- BaPdSe2 in Cmcm, No. 63: r²SCAN+rVV10 pressure coefficient of the band gap dE_g/dP -100 meV/GPa, calculated change in band gap per unit volumetric strain 4.22 eV, calculated change in the smallest direct energy gap per unit volumetric strain 4.19 eV, bulk modulus of elasticity 42.1 GPa
- Ba5V2O4S8 in Cmce, No. 64: r2SCAN Ba 5p orbital occupancy per atom 6.0, normalized first moment of the occupied Ba 5p projected density of states about the VBM -12.35 eV, V 3d orbital occupancy per atom 3.2, normalized first moment of the occupied V 3d projected density of states about the VBM -4.25 eV, O 2p orbital occupancy per atom 4.8, normalized first moment of the occupied O 2p projected density of states about the VBM -4.17 eV